formula  symmetry  method  remark  E_mix (ref. BaMg2AgIn and BaMg2CuIn, both I4mm) [meV/atom]
Ba3Mg6CuAg2In3  Fmm2  DFT-PBEsol  doubtful: the cell and its end members may not have kept one structure  -0.445